crystal; space group; case; experiment; method; result
CaPb3; #221; -; -; r2SCAN+rVV10; "density ρ 9.46 g/cc; cohesive energy 3.29 eV atom⁻¹; electronic density of states at the Fermi level N(EF) 0.25 per eV per atom"
cubic Cl6K2Sn; -; -; density 2.71 g/cm³ (cubic); r2SCAN+rVV10; "density ρ 2.82 g/cc; energy above the lowest-energy combination of other phases 6 meV per atom; cohesive energy 3.25 eV atom⁻¹"
LaRhSi3; #107; -; -; r2SCAN; "density ρ 6.01 g/cc; energy above the lowest-energy combination of other phases -58 meV per atom; cohesive energy 5.54 eV atom⁻¹; electronic density of states at the Fermi level N(EF) 0.36 per eV per atom"
B9C2Cs2N7; #38; -; -; r2SCAN; "density ρ 2.62 g/cc; energy above the lowest-energy combination of other phases -1 meV per atom; cohesive energy 6.35 eV atom⁻¹"
IrLiSe2; #164; -; -; r2SCAN; "density ρ 8.18 g/cc; energy above the lowest-energy combination of other phases 8 meV per atom; cohesive energy 4.20 eV atom⁻¹"
In2Pd8Po; #123; -; -; r2SCAN; "density ρ 11.22 g/cc; energy above the lowest-energy combination of other phases 12 meV per atom; cohesive energy 4.03 eV atom⁻¹; electronic density of states at the Fermi level N(EF) 0.28 per eV per atom"
Lu2YPt; Pnma; -; -; r2SCAN; "density ρ 10.07 g/cc; energy above the lowest-energy combination of other phases 22 meV per atom; cohesive energy 5.38 eV atom⁻¹; electronic density of states at the Fermi level N(EF) 1.00 per eV per atom"
B2ErFe2; #139; non-spin-polarized; -; r2SCAN; "density ρ 8.47 g/cc; electronic density of states at the Fermi level N(EF) 1.192 per eV per atom"
Bi2PdTl; #129; -; -; r2SCAN; "density ρ 10.22 g/cc; cohesive energy 2.72 eV atom⁻¹; electronic density of states at the Fermi level N(EF) 0.418 per eV per atom"
CsSrH3; Pm-3m; -; -; r2SCAN+rVV10; "density ρ 3.30 g/cc; energy above the lowest-energy combination of other phases 28 meV per atom; cohesive energy 2.45 eV atom⁻¹"
TiMnAs; P-62m; -; -; r2SCAN; "density ρ 6.70 g/cc; energy above the lowest-energy combination of other phases 25 meV per atom; cohesive energy 4.33 eV atom⁻¹; electronic density of states at the Fermi level N(EF) 0.52 per eV per atom"
BaPdTl; C2/m; -; -; r2SCAN; "density ρ 8.61 g/cc; energy above the lowest-energy combination of other phases 31 meV per atom; cohesive energy 3.29 eV atom⁻¹; electronic density of states at the Fermi level N(EF) 0.62 per eV per atom"
BaSSe; #9; -; -; r2SCAN+rVV10; "density ρ 4.41 g/cc; energy above the lowest-energy combination of other phases 33 meV per atom; cohesive energy 4.31 eV atom⁻¹"
Si4TaW; #180; -; -; r2SCAN; "density ρ 9.53 g/cc; energy above the lowest-energy combination of other phases 40 meV per atom; cohesive energy 6.11 eV atom⁻¹; electronic density of states at the Fermi level N(EF) 0.20 per eV per atom"
GdY2Zn3; #123; -; -; r2SCAN; "density ρ 6.45 g/cc; energy above the lowest-energy combination of other phases 1 meV per atom; cohesive energy 3.15 eV atom⁻¹; electronic density of states at the Fermi level N(EF) 0.78 per eV per atom"
Ac3B2Ir7; #166; -; -; r2SCAN; "density ρ 16.29 g/cc; energy above the lowest-energy combination of other phases 21 meV per atom; cohesive energy 6.70 eV atom⁻¹; electronic density of states at the Fermi level N(EF) 0.75 per eV per atom"